Simulation summary

At the HSE06 hybrid DFT level, orthorhombic Al2Co2SiGe [Imma, no. 74] shows a calculated band gap of 0.0 eV. According to HSE03+SOC, tetragonal Cu3CdY2 [P4mm, no. 99] has a calculated band gap of 0.0 eV. According to AM05, L12 Ni3Pt [Pm-3m, no. 221] (ε_biax = +2% in the (110) plane, all other strains zero) has a density of states within about 0.2 eV of the Fermi level of 1.745 states/eV per atom, a mean Fermi velocity of 2.422 10⁵ m/s, a spin polarisation near the Fermi level of -67.32 % and a largest spin moment on one atom of 0.687 μB. At the r2SCAN meta-GGA level, triclinic In2Zn2Ag2TeSe5 [P1, no. 1] shows a mean electron mass of 0.08 electron masses. According to r2SCAN meta-GGA, tetragonal CuVAs [P4/nmm, no. 129] has a lattice constant a of 3.705 Å, a lattice constant c of 6.196 Å, a density of 7.397 g/cm³, a mean distance to the nearest neighbour of 2.496 Å and a mean distance from Cu to its 9 nearest neighbours of 2.639 Å. According to r2SCAN meta-GGA, TaNb2Mo2Rh [I4mm] (at 8 GPa) has a lowest optical phonon at the zone centre (negative if imaginary) of 75.93 cm⁻¹. According to HSE06 hybrid DFT, orthorhombic Mg3Sr2O5 [Immm, no. 71] ([001] axis strained uniaxially by +0.8%) has a calculated band gap of 3.3 eV. At the DFT (PBEsol) level, orthorhombic PbSnSeTe [Pmm2, no. 25] shows a lowest optical phonon at the zone centre (negative if imaginary) of 15.96 cm⁻¹. At the SCAN level, Ba2TiSnSe6 [Fm-3m] (remark: doubtful: it includes the strain energy of another functional's geometry) shows an energy of formation of -1.2 eV per atom. At the PBEsol+D3 level, monoclinic In2HgCu2Se3S2 [Cm, no. 8] shows an energy of formation of -0.4 eV per atom. According to r2SCAN+rVV10, Ti3Ir2CoAl3 [P-62m] has a density of states within about 0.2 eV of the Fermi level of 0.425 states/eV per atom, a spin polarisation near the Fermi level of 13.28 % and a largest spin moment on one atom of 0.704 μB. According to PBEsol+SOC, tetragonal Al4NPAs2 [P-42m, no. 111] has a density of states within about 0.2 eV of the Fermi level of 0.031 states/eV per atom. According to DFT (PBEsol), rhombohedral NiCoGeSi3 [R3m, no. 160] ([0001] axis strained uniaxially by +0.8%) has a volume of 13 Å³ per atom. At the r2SCAN+rVV10 level, NiAl2S4 [C2/m] (on the lattice of NiGa2S4) shows a highest zone-centre vibration of the computed cell of 584.7 cm⁻¹ and a largest spin moment on one atom of 1.437 μB. At the HSE06+D3(BJ) level, orthorhombic GaTl3O4Cl4 [Fmm2, no. 42] shows a mean electron mass of 0.28 electron masses. At the DFT (PBEsol) level, tetragonal ZnPdLaSi2 [I-4m2, no. 119] shows an energy of formation of -0.8 eV per atom.